Simulation summary

crystal & space group & case & theory & remark & result \\
\hline
Ni2Fe2Co3 & Cm & - & PBEsol+DMFT & - & largest local d moment surviving at long times in the paramagnet 1.585 μB; largest equal-time local magnetic moment of any d shell 2.286 μB; quasi-particle mass in units of the bare band mass 2.421 \\
NiSeO3 & Pnma & neutral Vac_Se, 40-atom cell & PBEsol+DMFT & not the ground state & largest local d moment surviving at long times in the paramagnet 1.878 μB; largest equal-time local magnetic moment of any d shell 1.913 μB \\
AlN & Fm-3m & Pd_Al, 1 in 27 & PBEsol+DMFT & - & largest local d moment surviving at long times in the paramagnet 0.551 μB; largest equal-time local magnetic moment of any d shell 1.120 μB \\
MnCoSn4 & - & (100) surface slab, about 10 Å thick, with Al for the outermost Sn & PBEsol+DMFT & - & largest local d moment surviving at long times in the paramagnet 3.015 μB; largest equal-time local magnetic moment of any d shell 3.253 μB \\